Simulation summary

crystal; symmetry; functional; result
Na4(O2)3; No. 161; r²SCAN; "mass density 2.65 g/cc; decomposition energy ΔEd (compound minus competing phases) 6 meV/atom; cohesive energy per atom 3.12 eV/atom"
half-Heusler ZrIrAs; -; r²SCAN; formation energy -1.06 eV/atom
Mn24Al5(110) surface; No. 217; r²SCAN; E_surf 1.56 J/m²
Ti3Nb2C4; C2/m; r²SCAN; "mass density 5.98 g/cc; decomposition energy ΔEd (compound minus competing phases) 4 meV/atom; cohesive energy per atom 7.24 eV/atom; density of states at the Fermi level 0.31 per eV per atom"
La3N2Cl3; Cmcm; r2SCAN+rVV10; net spin moment 0.00 μB/atom
barium hexafluorophosphate (Ba(PF6)2); No. 115; derived from diffusion Monte Carlo on cohesion (with LDA's fixed nodes) and from the RPA on formation and cohesion (on r2SCAN's orbitals); RPA underestimation of the cohesive energy 0.27 eV/atom
CaLaPt8B2; No. 191; r²SCAN; average volume per atom 16.4 Å^3/atom
K3Sb; P63/mmc; r2SCAN+rVV10; K0 14 GPa